With HSE06, we obtain for a neutral La vacancy (next to 2 P, 3 S and 1 Si) in La6SiP2S3 (space group C2/m) (36-atom cell, from the pure elements) (remark: doubtful: it includes the strain energy of another functional's geometry) a defect formation energy of 4.33 eV.
With TPSS, we obtain for a neutral Hg vacancy defect (Vac_Hg) in CdHgZn2S4 (space group I-4) (relative to the pure elements, supercell of 32 atoms) (remark: doubtful: it includes the strain energy of another functional's geometry) a defect formation energy of 2.62 eV.
With HSE06, we obtain for a neutral Nb vacancy (site 4 of 6) in Nb14WRh (space group Cmmm) (32-atom cell, from the pure elements) (remark: doubtful: it includes the strain energy of another functional's geometry) a defect formation energy of 3.76 eV.
Calculations on a neutral P-on-In antisite (P_In) (site 5 of 7) in In7N2PAs4 (space group Imm2) (relative to the pure elements, supercell of 28 atoms) with PET-OMat-S (machine-learned potential) yield a defect formation energy of 0.39 eV.